First-principles data

At the r²SCAN+rVV10 level, an unsupported (111) nanosheet comprising 5 cationic layers of m-ZrO2 (P21/c) (with 4 × (O added as a peroxide) on each face per 49 Å² cell) (remark: not checked against measurements; the k-mesh can miss a band edge) shows an electron affinity (from the bulk band edge, mean of both faces) of 4.26 eV.
According to one-shot HSE06 on r²SCAN+rVV10 orbitals and geometries, a (111) slab in vacuum with 5 cation layers cleaved from bulk cubic HfO2 (space group P-43m) (in-plane lattice relaxed, with areas as cut, bare, held to its symmetry) (remark: not checked against measurements; keeps its phase only while its symmetry is held; the k-mesh can miss a band edge) has an electron affinity (from the bulk band edge, face with the higher vacuum level) of 2.51 eV and an electron affinity (from the bulk band edge, face with the lower vacuum level) of 1.92 eV.
At the one-shot HSE06 on r²SCAN+rVV10 orbitals and geometries level, an unsupported (-101) nanosheet comprising 8 cationic layers of m-Hf0.5Zr0.5O2 (P21/c) (Hf and Zr in alternate planes, with 2 × (O replaced by 2 F) on each face per 35 Å² cell) (remark: not checked against measurements; the k-mesh can miss a band edge) shows an electron affinity (from the bulk band edge, mean of both faces) of 4.49 eV.